HCHO on Ru(0001) with 1.3 DMBD nm⁻² preadsorbed, 1.59 nm² cell, dmbd: 2,3-dimethylbutadiene; optB88-vdW//rev-vdW-DF2 (remark: the same calculation in rev-vdW-DF2 missed its lab check on clean surfaces; the clean surface's cell may differ in width); change in adsorption energy from the clean surface (positive if weaker): -0.10 eV
ScBr₃/Al₃Sc(111) adsorption system (Al/Sc-terminated, 8.6 CH₃/nm² preadsorbed), 1.16 nm² cell; optB88-vdW//rev-vdW-DF2 (remark: the same calculation in rev-vdW-DF2 missed its lab check on clean surfaces; the layer rearranges into a higher form than its reference, and a lower one may exist; it binds differently on the clean surface); change in adsorption energy from the clean surface (positive if weaker): 1.50 eV
SiH₃SiH₂ adsorbed on Si-terminated IrSi(011) (b < a < c) precovered with 5.1 F nm⁻², 1.57 nm² cell; RPBE//rev-vdW-DF2 (remark: the same calculation in rev-vdW-DF2 missed its lab check on clean surfaces; a bond is so stretched that an adsorbate may be little more than its pieces; an adsorbate has partly split); change in adsorption energy from the clean surface (positive if weaker): 0.45 eV
H* on EtCp-precovered Rh(211) (1.7 EtCp/nm²), 1.78 nm² cell; RPBE//rev-vdW-DF2 (remark: the same calculation in rev-vdW-DF2 missed its lab check on clean surfaces; the clean surface's cell may differ in width); change in adsorption energy from the clean surface (positive if weaker): 0.09 eV
SiH2I2 adsorbed on Si-terminated Mo3Si(110) precovered with 8.9 Si per nm², 1.35 nm² cell; optB88-vdW//rev-vdW-DF2 (remark: the same calculation in rev-vdW-DF2 missed its lab check on clean surfaces; an adsorbed state may be short-lived; it may split as it lands; it binds differently on the clean surface); change in adsorption energy from the clean surface (positive if weaker): 0.99 eV
SiH₃N(CH₃)₂ adsorbed on Si-terminated NiSi₂(111) precovered with 8.7 Cl per nm², 1.15 nm² cell; rev-vdW-DF2 (remark: this method missed its lab check on clean surfaces; the surface itself rearranges; it binds differently on the clean surface); change in adsorption energy from the clean surface (positive if weaker): 0.54 eV
H₂ adsorbed on Si-terminated PtSi(011) (b < a < c) precovered with 5.1 H nm⁻², 1.58 nm² cell; rev-vdW-DF2 (remark: this method missed its lab check on clean surfaces; an adsorbed state may be short-lived); change in adsorption energy from the clean surface (positive if weaker): -0.01 eV
Si₃H₈ coadsorbed with a pre-existing acetylacetonate adlayer (2.6 acac per nm²) on a Co/Si-terminated CoSi(100) slab, 1.56 nm² cell, acac: acetylacetonate; RPBE//rev-vdW-DF2 (remark: the same calculation in rev-vdW-DF2 missed its lab check on clean surfaces; an adsorbate has partly split; it may split as it lands; an adsorbed state may be short-lived; the clean surface's cell may differ in width); change in adsorption energy from the clean surface (positive if weaker): 1.80 eV
HCOO adsorbate on Ir(211) precovered with ethylcyclopentadienyl at an areal density of 1.6 nm⁻², 1.82 nm² cell; optB88-vdW//rev-vdW-DF2 (remark: the same calculation in rev-vdW-DF2 missed its lab check on clean surfaces; the clean surface's cell may differ in width); change in adsorption energy from the clean surface (positive if weaker): -0.01 eV
MoO₂(acac)2 adsorbed on Mo(110) precovered with 4.6 H per nm², 1.75 nm² cell, acac: acetylacetonate; optB88-vdW//rev-vdW-DF2 (remark: the same calculation in rev-vdW-DF2 missed its lab check on clean surfaces; an adsorbed state may be short-lived); change in adsorption energy from the clean surface (positive if weaker): 0.04 eV
SiH₃N(CH₃)₂ adsorbed on the CH₃CH(CH₃)O-precovered, Si-terminated C54-TiSi₂(111) surface (4.4 CH₃CH(CH₃)O/nm²), 1.36 nm² cell; rev-vdW-DF2 (remark: this method missed its lab check on clean surfaces; the surface itself rearranges; the layer rearranges into a lower form than its reference; an adsorbed state may be short-lived; it may split as it lands; the search may have missed a lower arrangement of the layer; it binds differently on the clean surface); change in adsorption energy from the clean surface (positive if weaker): 0.70 eV
Al(CH3)3 adsorbed on Al-terminated Al3Ti(110) precovered with 15.0 F per nm², 1.4 nm² cell; rev-vdW-DF2 (remark: this method missed its lab check on clean surfaces; the surface itself rearranges; an adsorbed state may be short-lived; the layer has a lower arrangement that the search missed; may include a further rebuilding of the surface; it binds differently on the clean surface); change in adsorption energy from the clean surface (positive if weaker): 0.20 eV
AlH(CH3) adsorbed on Al-terminated RuAl(100) precovered with 1.9 dmbd per nm², 1.61 nm² cell, dmbd: 2,3-dimethylbutadiene; rev-vdW-DF2 (remark: this method missed its lab check on clean surfaces; the program warned about an electronic state; the clean surface's cell may differ in width); change in adsorption energy from the clean surface (positive if weaker): -0.28 eV
NbI₅ adsorbed on Si-terminated NbSi₂(101̄2) precovered with 9.8 H per nm², 1.53 nm² cell; r2SCAN+rVV10//rev-vdW-DF2 (remark: the same calculation in rev-vdW-DF2 missed its lab check on clean surfaces; the surface itself rearranges; the layer rearranges into a higher form than its reference, and a lower one may exist; an adsorbed state may be short-lived; it may split as it lands); change in adsorption energy from the clean surface (positive if weaker): 1.44 eV
NiCp(NO) adsorbed on Ni/Si-terminated NiSi(111) precovered with 1.9 (Cp) per nm², 1.54 nm² cell; RPBE//rev-vdW-DF2 (remark: the same calculation in rev-vdW-DF2 missed its lab check on clean surfaces; the clean surface's cell may differ in width); change in adsorption energy from the clean surface (positive if weaker): 0.31 eV
adsorbed WO₂Cl₂ on tetragonal WSi₂(112) (Si termination, Si precoverage 14.5 nm⁻²), 1.24 nm² cell; optB88-vdW//rev-vdW-DF2 (remark: the same calculation in rev-vdW-DF2 missed its lab check on clean surfaces; the surface itself rearranges; it may split as it lands; the search may have missed a lower arrangement of the layer); change in adsorption energy from the clean surface (positive if weaker): 0.39 eV
MoCl4 adsorbed on Si-terminated tetragonal MoSi2(112) precovered with 7.3 H per nm², 1.24 nm² cell; rev-vdW-DF2 (remark: this method missed its lab check on clean surfaces; it may split as it lands); change in adsorption energy from the clean surface (positive if weaker): 0.58 eV
adsorbed SiH₃N(CH₃)₂ on the Si-terminated (101̄2) surface of TaSi₂ at a preadsorbed Si coverage of 11.8 atoms nm⁻², 1.53 nm² cell; r2SCAN+rVV10//rev-vdW-DF2 (remark: the same calculation in rev-vdW-DF2 missed its lab check on clean surfaces; an adsorbed state may be short-lived; it binds differently on the clean surface); change in adsorption energy from the clean surface (positive if weaker): 0.61 eV